Calculated properties

the reaction cyclo[C(C(CH2)(CH3))CHCHC(CH3)(O)CHCH]* → cyclo[C(C(CH)(CH3))CHCHC(CH3)(O)CHCH]* + H* on Ru(10-11) by optB88-vdW//rev-vdW-DF2 (remark: not checked against measurements) => reaction energy with each species adsorbed separately 0.06 eV
reaction Al(CH3CH(CH3)O)(C2H5)* → Al(CH3CH(CH3)O)* + C2H5* on Al-terminated γ-TiAl(110) by optB88-vdW//rev-vdW-DF2 (remark: this method puts whole depositions too far uphill) => reaction energy with each species adsorbed separately 0.88 eV
reaction of adsorbed MoI with adsorbed H to give adsorbed Mo and adsorbed HI on the (110) surface of molybdenum by optB88-vdW//rev-vdW-DF2 (remark: this method puts whole depositions too far uphill) => reaction energy with each species adsorbed separately 2.32 eV
decomposition of adsorbed BH2N(CH3)2 to adsorbed N(CH3)2 and adsorbed BH2 on the W(110) surface by rev-vdW-DF2 (remark: not checked against measurements) => reaction energy with each species adsorbed separately 0.36 eV
CCN(ads) → CN(ads) + C(ads) on Si-terminated Mo3Si(110) by r2SCAN+rVV10//rev-vdW-DF2 (remark: not checked against measurements) => reaction energy with each species adsorbed separately 1.06 eV
reaction cyclo[C(CH2CH3)CH2CH2CHCH]* → EtCpH* + H* on Al-terminated RuAl(100), EtCpH: 1-ethylcyclopentadiene by RPBE//rev-vdW-DF2 (remark: not checked against measurements) => reaction energy with each species adsorbed separately 0.28 eV
dissociation of adsorbed SiF into adsorbed F and Si on Ir(111) by optB88-vdW//rev-vdW-DF2 (remark: not checked against measurements) => reaction energy with each species adsorbed separately 1.94 eV
reaction Co(acac)* → Co(CH3C(O)CHC(CH2)O)* + H* on Al/Co-terminated CoAl(110), acac: acetylacetonate by optB88-vdW//rev-vdW-DF2 (remark: this method puts whole depositions too far uphill; the program warned about an electronic state) => reaction energy with each species adsorbed separately -0.26 eV
surface reaction W(CO)4_ads → W(CO)3_ads + CO_ads on tetragonal WSi2(112), Si termination by optB88-vdW//rev-vdW-DF2 (remark: this method puts whole depositions too far uphill) => reaction energy with each species adsorbed separately -0.24 eV
amorphous SiO2 surface with an OH density of 4.1 nm⁻², reaction O-H* + O-MoCl4* → (O)2MoCl3* + HCl (later ligand exchange; following O-H* + MoCl5 → O-MoCl4* + HCl; the grafted Mo is bonded to one O and one OH of the surface), slab model with a 1.45 nm² lateral cell by r2SCAN+rVV10 (remark: not checked against measurements; one patch of a glass that a learned potential made) => reaction energy including product desorption 0.97 eV, E_rxn, adsorbed final state, no desorption 0.55 eV, E_des (product) 0.42 eV
CHNHC(a) → CNHC(a) + H(a) on the Ni(111) facet by optB88-vdW//rev-vdW-DF2 (remark: not checked against measurements) => reaction energy with each species adsorbed separately 0.25 eV
fluorosilicate glass (SiOF) with 7% F (modelled as Si36F8O68), reaction Si-F + H2 → Si-H + HF of one molecule with one Si-F bond, at one 1.58 Å bond picked as typical, with the attacked Si bonded to F at 1.58, O at 1.60, O at 1.61 and O at 1.61 Å, and the leaving F to 1 Si by rev-vdW-DF2 on r2SCAN+rVV10 geometries (remark: the same calculation in r2SCAN+rVV10 missed its lab check on reaction energies; the glass is a bond-switching model) => reaction energy ΔE (from the isolated molecule and bare glass, byproduct released as gas, negative if favorable) 1.32 eV